Calculated properties

r²SCAN predicts that Li2TaNbSe4 (P-6m2) has a principal EFG component Vzz at the Li site of -0.046 ×10²¹ V/m², a lithium electric field gradient (EFG) asymmetry parameter of 0.00, a magnitude of the Li quadrupole coupling constant of 0.044 MHz, a highest ν_NQR(Li) of 0.022 MHz, a principal EFG component Vzz at the Ta site of -7.98 ×10²¹ V/m² and a tantalum electric field gradient (EFG) asymmetry parameter of 0.00.
HSE06 gives Cs2RbVBr6 (Fm-3m, no. 225) a computed band gap of 2.87 eV.
r²SCAN predicts that SrIn4 (Cmcm, no. 63) has an ε2 at 0.5 eV excluding the intraband (Drude) term of 119, an ε2 at 0.75 eV excluding the intraband (Drude) term of 76, an ε2 at 1 eV excluding the intraband (Drude) term of 57, an ε2 at 1.25 eV excluding the intraband (Drude) term of 41, an ε2 at 1.5 eV excluding the intraband (Drude) term of 26 and an ε2 at 2 eV excluding the intraband (Drude) term of 14.
r²SCAN+rVV10 predicts that BiGe4Te5 (Immm, no. 71) has a n(Bi 6s) per atom summed over filled states of 1.9, a DOS-weighted average of E − EF over occupied Bi 6s states of -11.48 eV, a n(Bi 6p) per atom summed over filled states of 2.8, a DOS-weighted average of E − EF over occupied Bi 6p states of -3.88 eV, a n(Ge 4s) per atom summed over filled states of 1.9 and a DOS-weighted average of E − EF over occupied Ge 4s states of -7.95 eV.
r²SCAN+rVV10 gives RbMnTiSe3 (P2_1/m, no. 11) a dNN(Mn–Se) of 2.44 Å, a dNN(Ti–Se) of 2.62 Å and a dNN(Rb–Se) of 3.38 Å.
GW (G0W0@r²SCAN) gives chondrodite (Mg5Si2O8F2) a computed band gap of 8.91 eV.
r²SCAN gives La6Ga2Ge (Immm) a plasma frequency of 1.50 eV, a root-mean-square Fermi velocity of 1.77 ×10⁵ m/s, a ρ0 × λ of 42.4 ×10⁻¹⁶ Ω m², a lowest Drude plasma frequency of 1.44 eV, a highest plasma frequency ωp in any direction of 1.60 eV and a product of bulk resistivity and mean free path (ρ0λ) along the optimal axis of 37.7 ×10⁻¹⁶ Ω m².
r²SCAN predicts that Sr4CaPd2 (Ima2) has a mean atoms-in-molecules (AIM) basin volume for Sr of 30.9 Å^3, a mean atoms-in-molecules (AIM) basin volume for Ca of 42.5 Å^3 and a mean atoms-in-molecules (AIM) basin volume for Pd of 51.3 Å^3.
r²SCAN predicts that CrRh8 (I4/mmm, no. 139) has a volume per atom of 13.7 Å³ per atom.
r²SCAN shifted to the HSE06 gap gives BaAg2IrF8 (P2/m) a refractive index n along [010] at λ = 589 nm of 1.61, a principal index of refraction at λ = 589 nm with vibration direction 40° from c of 1.82 and a refractive index at 589 nm for light polarized at 47° to a of 1.96.
r²SCAN gives Ag2S (Cmcm) a band gap Eg neglecting spin-orbit coupling (r2SCAN) of 1.49 eV. Measurements on Ag2S (P21/c) find a band gap of 0.9 eV (300 K).
r²SCAN+U predicts that CsMnZrF7 (Cmcm, no. 63) has an effective mass of electrons along the crystallographic b axis of 9.9 m_e, a c-axis electron effective mass of 16 m_e and an electron m* (∥ a) of 24 m_e.
r²SCAN gives BaPF (Cmcm, no. 63) a P–P nearest-neighbor distance of 2.29 Å and a dNN(Ba–F) of 2.62 Å.
r²SCAN predicts that Y2Cu4Ga3Si (P-4m2, no. 115) has a mean atoms-in-molecules (AIM) basin volume for Y of 15.7 Å^3, a mean atoms-in-molecules (AIM) basin volume for Cu of 16.0 Å^3, a mean atoms-in-molecules (AIM) basin volume for Ga of 17.2 Å^3 and a mean atoms-in-molecules (AIM) basin volume for Si of 17.9 Å^3.
r²SCAN+U gives Bi3WO7 (C2, no. 5) a D_calc of 9.38 g/cm^3.
r²SCAN+U gives Cs2LiCoO4 (Fddd, no. 70) a principal EFG component Vzz at the Cs site of 7.99 ×10²¹ V/m², a cesium electric field gradient (EFG) asymmetry parameter of 0.66, a magnitude of the Cs quadrupole coupling constant of 0.663 MHz, a highest ν_NQR(Cs) of 0.135 MHz, a principal EFG component Vzz at the Li site of 0.121 ×10²¹ V/m² and a lithium electric field gradient (EFG) asymmetry parameter of 0.69.
r²SCAN gives Cs2AuH5 (I4mm, no. 107) a CBM effective mass of 0.87 m_e.
r²SCAN predicts that HgBePO4 (Pna21) has a computed band gap of 0.00 eV.
r²SCAN+SOC gives MgGe2Se3 (Immm, no. 71) a valence-band spin splitting of 0.00 meV, a coefficient α of the SOC-induced valence-band spin splitting of 0.00 eV Å, a spin-splitting energy ΔE (CB) of 0.00 meV and a k-linear conduction-band spin-splitting coefficient of 0.00 eV Å.
r²SCAN predicts that LaMgCo2Ge2 (P4mm) has a volume per atom of 18.6 Å³ per atom.
r²SCAN predicts that SrCa2Au (Cmcm, no. 63) has a D_calc of 4.27 g/cm^3.
r²SCAN gives Sc2HfCo9 (R-3m, no. 166) a magnitude of the Sc spin magnetic moment with spin-orbit coupling of 0.38 μ_B, a magnitude of the Hf spin magnetic moment with spin-orbit coupling of 0.35 μ_B, a magnitude of the Co spin magnetic moment with spin-orbit coupling of 1.67 μ_B and a total spin magnetization with SOC of 11.96 μB per formula unit.
HSE06 predicts that ErLuAg2O4 (P-3m1) (remark: 4f levels left out) has a computed direct band gap of 4.09 eV.
r²SCAN gives Ba2NF (P-3m1, no. 164) a second-order elastic constant C11 of 86.1 GPa, a second-order elastic constant C12 of 48.0 GPa, a second-order elastic constant C13 of 21.6 GPa, a second-order elastic constant C33 of 102 GPa, a second-order elastic constant C44 of 17.2 GPa and a second-order elastic constant C14 of 2.7 GPa.
r²SCAN predicts that Ti2VAuC (P4/mmm) has a modulus of rigidity (G) of 115 GPa, an elastic modulus of 285 GPa, a ν of 0.24, a D_calc of 8.46 g/cm^3, an incompressibility K of 185 GPa and a universal anisotropy factor AU of 0.28.
r²SCAN predicts that RbK2Al3F12 (R-3m, no. 166) has an energy separation between the two highest valence bands of 0.00 eV.
r²SCAN gives Hf6Si2P (P-62m) a compression modulus of 151 GPa.
r²SCAN+rVV10 predicts that Ba2InTiTe5 (Cmc2_1, no. 36) has a CBM effective mass of 8.80 m_e.
r²SCAN+rVV10 shifted to the HSE06 gap predicts that suredaite (PbSnS3) has a computed absorption onset energy minus bandgap of 0.22 eV, a direct absorption edge (α = 10 μm⁻¹) of 2.83 eV, a direct-transition absorption coefficient α(589 nm) of 0.99 per μm and a limiting efficiency of a 0.5-micrometre-thick solar cell based on the direct absorption spectrum of 20.8 %.
r²SCAN gives Ca2Cu5Zn5 (Pmmm, no. 47) a dNN(Cu–Zn) of 2.51 Å, a Zn–Zn nearest-neighbor distance of 2.57 Å and a dNN(Ca–Zn) of 2.96 Å.
r²SCAN gives Ir4CuB3 (Pmmm, no. 47) a DOS at the Fermi level (SOC included) of 0.32 per eV per atom and a cohesive energy including spin-orbit coupling of 6.21 eV per atom.
r²SCAN shifted to the HSE06 gap predicts that NdSbO4 (P2_1/c, no. 14) (remark: 4f levels left out) has a direct absorption edge (α = 1 μm⁻¹) of 4.42 eV, a computed absorption onset energy minus bandgap of 0.27 eV, a direct absorption edge (α = 10 μm⁻¹) of 5.17 eV, a direct-transition absorption coefficient α(589 nm) of 0.00 per μm and a limiting efficiency of a 0.5-micrometre-thick solar cell based on the direct absorption spectrum of 0.0 %.